Crystal, Space group, Theory, Result
Mo4ZnC2P, P-6m2, DFT (PBEsol), density of electronic states g(E) within roughly 0.2 eV on either side of the Fermi level 0.465 states/eV per atom; G_Hill 110.7 GPa; Young's modulus E in the Hill approximation 282.8 GPa; elastic tensor component C11 346.3 GPa; elastic tensor component C12 89.67 GPa; elastic tensor component C13 181.0 GPa
Fe1 Ir3, "P2/m, monoclinic", HSE06 hybrid DFT, density of electronic states g(E) within roughly 0.4 eV on either side of the Fermi level 0.537 states/eV per atom; maximum local spin moment 3.635 Bohr magnetons